1. CoSe₂ (cobalt diselenide) (C2/m): DFT-r2SCAN density of states within about 0.2 eV of the Fermi level 0.303 states/eV per atom
2. HfPd (P4/nmm), +3% biaxial strain in the (110) plane, other dimensions held: optB88-vdW density of states within about 0.2 eV of the Fermi level 0.935 states/eV per atom, mean Fermi velocity 2.244 10⁵ m/s
3. CdTaNi2 (P4/mmm): DFT-PBEsol density of states within about 0.2 eV of the Fermi level 0.505 states/eV per atom, mean Fermi velocity 4.037 10⁵ m/s, shear modulus (Hill average) 57.03 GPa, Young's modulus (Hill average) 151.8 GPa, elastic constant C11 215.8 GPa, elastic constant C12 152.2 GPa
4. Fe3Pb2 (R-3m): DFT-r2SCAN density of states within about 0.2 eV of the Fermi level 0.513 states/eV per atom, spin polarisation near the Fermi level -16.20 %, largest spin moment on one atom 2.594 μB
5. CuFr₂Cl₅ (P4/mmm): r2SCAN+SOC (remark: doubtful: the average over energy may be far from the value at the Fermi level itself, and can even change the other way) density of states within about 0.2 eV of the Fermi level 0.362 states/eV per atom
6. Zn₂Au₂LaIn (C2/m): DFT-PBEsol (remark: doubtful: it relaxed to a cell whose proportions differ from the given one's by over 8%) density of states within about 0.2 eV of the Fermi level 0.514 states/eV per atom, shear modulus (Hill average) 29.11 GPa, Young's modulus (Hill average) 78.76 GPa, elastic constant C11 149.2 GPa, elastic constant C12 81.29 GPa, elastic constant C13 68.33 GPa
7. Fe₂WCSn (P4/mmm), +1% biaxial strain in the (001) plane: DFT-PBEsol density of states within about 0.2 eV of the Fermi level 0.638 states/eV per atom, spin polarisation near the Fermi level -43.90 %, largest spin moment on one atom 1.835 μB, orbital moment of the most magnetic element 0.077 μB, energy relative to the unstrained cell 3.599 meV/atom, mean in-plane stress, positive in tension 4.641 GPa
8. Ir₃Ru (Pm-3m): HSE03 density of states within about 0.2 eV of the Fermi level 0.709 states/eV per atom
9. Ba2OsP2 (I4/mmm), at 2 GPa: DFT-PBEsol (remark: doubtful: the average over energy may be far from the value at the Fermi level itself, and can even change the other way) density of states within about 0.2 eV of the Fermi level 0.470 states/eV per atom, spin polarisation near the Fermi level -32.04 %
10. AlGa₄N₂As₃ (R3m): DFT-HSE06 density of states within about 0.2 eV of the Fermi level 0.048 states/eV per atom
11. AgCa₂Ge₂ (C2/m), on the lattice of Ca2CuGe2: BEEF-vdW density of states within about 0.2 eV of the Fermi level 0.313 states/eV per atom
12. AlCo₃Pt (Imm2): optPBE-vdW density of states within about 0.2 eV of the Fermi level 0.894 states/eV per atom, spin polarisation near the Fermi level -58.12 %, largest spin moment on one atom 1.680 μB
13. Pt₂TiS₅Se (P3m1), -1% biaxial strain in the (0001) plane: N12 density of states within about 0.2 eV of the Fermi level 0.109 states/eV per atom
14. Zn₄Pt₅Co (P4/mmm), +1% biaxial strain in the (001) plane: r2SCAN+rVV10 density of states within about 0.2 eV of the Fermi level 0.322 states/eV per atom, spin polarisation near the Fermi level -32.39 %, largest spin moment on one atom 2.249 μB
15. Y5N (R-3m), -1.5% uniaxial strain along [1-100]: DFT-HSE06 density of states within about 0.2 eV of the Fermi level 0.822 states/eV per atom, energy relative to the unstrained cell 1.802 meV/atom, uniaxial stress, positive in tension -1.435 GPa
16. CaAuAs (P-6m2), +2.4% uniaxial strain along [1-100], other dimensions held: DFT-r2SCAN density of states within about 0.2 eV of the Fermi level 0.220 states/eV per atom, mean Fermi velocity 4.096 10⁵ m/s, energy relative to the unstrained cell 5.545 meV/atom, uniaxial stress, positive in tension 3.191 GPa